Simulation summary

At the DFT (r2SCAN) level, rhombohedral Pd3S2 in R32 shows a volume of 17.2 Å³/atom.

According to r2SCAN+rVV10, monoclinic Y6Se2S3 in C2/m has a volume of 23.5 Å³/atom.

According to r2SCAN+rVV10, orthorhombic Ba2Ge2Te5 in Pna21 has a volume of 34.3 Å³/atom.

According to hybrid DFT (HSE06), rhombohedral LiSnI3 in R-3 has a volume of 37.2 Å³/atom.

At the DFT (r2SCAN) level, orthorhombic TbFe6Ga6 in Immm shows a volume of 14.2 Å³/atom.

At the r2SCAN+rVV10 level, triclinic LiCu8 in P-1 shows a volume of 11.3 Å³/atom.

According to r2SCAN+D4, monoclinic ordered AuTe0.5S0.5 in Cm has a volume of 24.7 Å³/atom.

At the r2SCAN+D4 level, rhombohedral Ac4Ir2I in R-3m shows a volume of 36.1 Å³/atom.

According to r2SCAN+rVV10, cubic Hf3Ni3Sb4 in I-43d has a volume of 18.3 Å³/atom.

According to DFT (r2SCAN), rhombohedral La2Ni3Rh in R-3m has a volume of 16.8 Å³/atom.

At the r2SCAN+rVV10 level, tetragonal CaMgBi in P4/nmm shows a volume of 28.4 Å³/atom.

At the DFT (r2SCAN) level, high-temperature BaSiO3 shows a volume of 16.1 Å³/atom.

According to DFT (r2SCAN), monoclinic Ba5YO6 in C2/m has a volume of 19.6 Å³/atom.

According to DFT (r2SCAN), orthorhombic SrIn in Fdd2 has a volume of 34.4 Å³/atom.

According to HSEsol, monoclinic GaCrO3 in C2/m has a volume of 10.3 Å³/atom.

At the DFT (r2SCAN) level, monoclinic MgTeO4 in P2/c shows a volume of 11.0 Å³/atom.